With transition-state theory on HSE06-D3(BJ)//r2SCAN+rVV10 with a CCSD(T) cluster correction, we obtain for the reaction O-SiH2(NEt2)* + NH3 → O-SiH(NH2)(NEt2)* + H2 (co-reactant's ligand exchange; following O-H* + SiH2(NEt2)2 → O-SiH2(NEt2)* + HNEt2; the grafted Si is bonded to one O of the surface) on α-cristobalite SiO₂(101) with a single-silanol density of 4.9 nm⁻² (computational cell spanning 1.63 nm^2) (remark: r2SCAN+rVV10 missed its lab check on barriers; a higher saddle may lie on the way) a log10 of the rate constant (s⁻¹) for reaction from the adsorbed state at 300 °C of -1.9 and a log10 of the rate constant (s⁻¹) for reaction from the adsorbed state at 400 °C of 0.1.